Calculated properties

BEEF-vdW on rescaled rev-vdW-DF2 geometries run on H in-diffusion at Si/Ti-terminated Ti5Si3(0001), 5 H adatoms per cell (10.4 per nm²), the least tightly bound one going from its lowest-energy absorbed state up to 2.15 Å deep to the lowest-energy one 2.15–4.3 Å deep, the rest staying on the surface (remark: not checked against measurements) finished: overall barrier (without zero-point energy) = 0.34 eV
HSE06 on r2SCAN geometries run on elemental silicon (space group Fd-3m), Mo_i at the Frank partial (vacancy type), Burgers vector 1/3⟨111⟩, line along ⟨110⟩, fault plane (111), core structure: 5/7 ring, with every atom fourfold, one defect per 15.4 Å of line (remark: the same calculation in r2SCAN missed its lab check) finished: binding energy to the dislocation (positive if they attract, Fermi level 0.17 eV above the valence band) = 1.24 eV, binding energy to the dislocation (positive if they attract, Fermi level 0.92 eV above the valence band) = 1.14 eV
ωB97M-V/C-PCM//B3LYP-D4 run on breaking of the Si-C bond by H2O attack on Si(OSiH3)2(OH)-CH3 (a molecular model of low-k organosilicate) in aqueous media, 3 further explicit waters, in pure water, an alternative to the lowest path found, dissociative path (remark: this method missed its lab check; rough, as a constrained structure stands in for a saddle) finished: Gibbs energy barrier at 25 °C (largest rise from the reactants or any minimum reached first) = 220.6 kJ/mol
r2SCAN meta-GGA run on a-InGaZnO (In:Ga:Zn = 5:1:3), O atom (bonded to 1 In and 3 Zn; 2.91 Å from the defect) at interstitial H (charge -1; as a hydroxyl; nearest metals Zn at 2.5 Å, Zn at 2.8 Å, In at 2.8 Å, In at 2.8 Å and Zn at 2.8 Å) (remark: not checked against measurements; a learned potential made the glass; it may ionize in a larger cell; metals trap two of the electrons, and in HSE06 such forms are almost never as stable as charge +1; includes a lasting rearrangement of the glass; without the cell's charged background, about 0.2 eV higher per unit of positive charge; with the core hole its sign may differ) finished: initial-state O 1s binding-energy shift (relative to its element's mean in the defect-free film) = -0.15 eV, initial-state O 1s binding-energy shift (relative to the same atom without the defect) = -0.12 eV
RPBE run on cobalt disilicide (space group Fm-3m), CaF2-type, under pure shear stress on (110) along [1-10] (remark: past the first instability in r2SCAN) finished: true shear stress (at 21% shear strain) = 9.34 GPa, true shear stress (at 24.5% shear strain) = 11.0 GPa, true shear stress (at 28% shear strain) = 12.8 GPa, true shear stress (at 31.5% shear strain) = 15.3 GPa, true shear stress (at 35% shear strain) = 17.7 GPa, true shear stress (at 38.5% shear strain) = 20.0 GPa
PBE0-D3(BJ)/SMD//B3LYP-D4 run on the aqueous cleavage of the Si-Si bond of Si(OH)3-SiF3 (a cluster model of silicon) by water, 3 further explicit waters, in pure water, associative path (remark: this method missed its lab check) finished: Gibbs energy of the reactant complex relative to the separated reactants (25 °C) = -0.7 kJ/mol, Gibbs energy of the first transition state relative to the separated reactants (Si-O forms, 25 °C) = 36.1 kJ/mol, Gibbs energy of the first intermediate relative to the separated reactants (adduct, 25 °C) = 32.5 kJ/mol, Gibbs energy of the second transition state relative to the separated reactants (Si-Si breaks and H transfer, 25 °C) = 58.2 kJ/mol, Gibbs energy of the second intermediate relative to the separated reactants (with the bond broken and a new group on the center, 25 °C) = 18.6 kJ/mol, Gibbs energy of the third transition state relative to the separated reactants (H transfer, 25 °C) = 15.0 kJ/mol
HSE06 ΔSCF on r2SCAN geometries run on a-InGaZnO (In:Ga:Zn = 10:1:1), O atom (neighbours In at 2.03 Å (which has 5 O), In at 2.03 Å (6 O), In at 2.12 Å (5 O); 3.04 Å from the defect) at interstitial H (charge -1; as H on metal; nearest metals In at 1.7 Å, Zn at 2.2 Å, Ga at 3.0 Å, In at 3.1 Å and In at 3.5 Å) (remark: not checked against measurements; a learned potential made the glass; usually not the lowest form at this charge; includes a lasting rearrangement of the glass; without the cell's charged background, about 0.2 eV higher per unit of positive charge) finished: core-level O 1s binding-energy shift (relative to its element's mean in the defect-free film) = -0.44 eV
r2SCAN + one-dimensional multiphonon theory with HSE06 coupling run on 4H-carborundum (space group P63mc), carbon self-interstitial neighboring a sulfur-on-carbon substitution (C_i–S_C), quasi-cubic (k) C site, total magnetic moment 1 μB for q = +3 and 0 μB for q = +2, metastable configuration for q = +2 (remark: the pair isn't bound at some charges; the repulsion is overstated; such values missed their lab check badly, and real capture can be far faster) finished: direct multiphonon capture cross-section at 300 K (hole capture at charge +2) = 3.3e-21 cm²